First-principles data

[DFT-r2SCAN] Y₂SbO₄(AsO₄) in P2/c, No. 13: volume per atom = 12 Å3/atom
[r2SCAN+rVV10] Tm₃As₂S₃ in I4/mmm, No. 139: ΔE_f = -2.0 eV atom⁻¹
[DFT-r2SCAN] TiNb₄MoSn₂ in P4̄m2, No. 115: room-temperature resistivity = 199 μΩ-cm
[DFT-r2SCAN] Mg5B6O2 in R-3m, spin-orbit: if heavy: ω_log (r2SCAN, with any SOC correction) = 62.3 meV, clean-limit λ_L (r2SCAN, SOC-corrected where applicable) = 55 nm, r2SCAN superconducting coherence length in the clean limit, including any spin-orbit correction = 52 nm, r2SCAN Fermi-surface spread of the superconducting gap Δ_k, including any spin-orbit correction = 174 %, λ⟨ω²⟩ (r2SCAN, with any SOC correction) = 2864 meV²
[r2SCAN+rVV10] La₃BiSe₃ in Pm3̄m, No. 221: ΔE_f = -1.8 eV atom⁻¹
[DFT-HSE06] ScBN₂ in R3̄m, No. 166: total magnetic moment per atom = 0.0 μ_B/atom
[DFT-r2SCAN] AuZn₂ in P6̄2m, No. 189, (101̄1) surface plane: surface energy γ = 0.7 J/m^2
[DFT-r2SCAN] CuMoO4 in Cm: volumetric mass density = 4.04 g/cm³, formation energy ΔE_cp relative to the most competing phases = 93 meV per atom, E_coh = 5.04 eV atom⁻¹
[DFT-r2SCAN] SiC in Pbca: G = 163 GPa, modulus of elasticity = 389 GPa [expt.: SiC (phase not stated): Young's modulus = 400 GPa (fibre); SiC (α, P63mc): shear modulus = 179 GPa]
[perturbation theory (r2SCAN)] Pt4Ge3Sb2Te3 in R3, temperature: 300, bands: hse06, carriers: holes, doping: 19: high-frequency dielectric constant used as input to AMSET = 27.9
[DFT-r2SCAN] scheelite-type rubidium pertechnetate: G = 10 GPa, modulus of elasticity = 26 GPa
[r2SCAN+rVV10] Li₂Sn₂S₃ in R3̄m, No. 166, (011̄5) surface plane: surface energy γ = 0.3 J/m^2